Simulation summary

| Compound | System | Theory | Remark | Result |
|---|---|---|---|---|
| the aqueous cleavage of the Si-O bond of Si-OH at a corner of the cage Si4O6, whose other corners bear H (a cluster model of SiO2) by H3PO4 | 3 further explicit waters, etchant at 1 mol/L, associative path | ωB97M-V/SMD//B3LYP-D4 | this method missed its lab check | ΔE‡_elec(gas) contribution to ΔG‡ (25 °C) -118.8 kJ mol⁻¹; implicit-solvent correction to the activation free energy at 25 °C 99.8 kJ mol⁻¹; zero-point vibrational energy (ZPVE) contribution to the Gibbs energy of activation at 25 °C 11.0 kJ mol⁻¹; ΔH_therm contribution to ΔG‡(25 °C) -2.6 kJ mol⁻¹; entropy term (-TΔS) of the free energy barrier at 25 °C 63.2 kJ mol⁻¹ |
| 4-layer MoS2 slab with stacking order AbA BcB CaC AbA | planes listed from the bottom, A/B/C for anions, doped via symmetric top and back gates, Fermi-Dirac smearing of 300 K, atomic coordinates frozen | r2SCAN+rVV10 | not checked against measurements | fraction of the doped electrons in layer 3 from the bottom at n = 1×10¹³ cm⁻² 0.14; fraction of the doped electrons in layer 4 from the bottom at n = 1×10¹³ cm⁻² 0.13; fraction of the doped electrons in layer 1 from the bottom at n = 3×10¹³ cm⁻² 0.46; fraction of the doped electrons in layer 2 from the bottom at n = 3×10¹³ cm⁻² 0.13; fraction of the doped electrons in layer 3 from the bottom at n = 3×10¹³ cm⁻² 0.11; fraction of the doped electrons in layer 4 from the bottom at n = 3×10¹³ cm⁻² 0.29 |
| otherwise adsorbate-free Si(001)-(2×1) capped by one monolayer of Ge | reaction PH* → P* + H* (decomposition of an adsorbed fragment; the group's H moves to a surface Ge atom that is two bonds from its site) bridging the two atoms of one dimer (Ge and Ge), lateral cell area of 2.36 nm² | r2SCAN+rVV10 | - | R(H-Ge) in the transition-state geometry, new bond 1.69 Å; TS bond length of the P–H bond that is cleaved 2.18 Å; lower bound on the imaginary frequency of the transition state 682 cm-1 |
| 4H-polytype SiC(0001) otherwise covered by H | reaction H(g) + F* → HF(g) (abstraction by a radical) at a surface Si atom, neighbouring Si site occupied by H, cell area 0.98 nm² | RPBE//r2SCAN+rVV10 | not checked against measurements | energy of adsorption before reaction, with negative values for bound states 0.06 eV; E(separated products) − E(separated reactants) 0.27 eV; E(adsorbed products) − E(separated reactants), before desorption 0.28 eV; E_des (product) -0.01 eV |